DFT results

Q: What does HSE06 on r²SCAN geometries give for an O atom (bonded to 1 In, 1 Ga and 1 Zn; 1.70 Å from the defect) at interstitial H (charge +1; as a hydroxyl; nearest metals Ga at 2.4 Å, Ga at 2.5 Å, In at 2.5 Å, In at 2.6 Å and Zn at 3.3 Å) in InGaZnO<sub>4</sub> in the amorphous phase (remark: such values missed their lab check; a learned potential made the glass; the sign means little, as η is near 1)?
A: The ¹⁷O NMR quadrupolar coupling parameter C_Q is -4.21 MHz.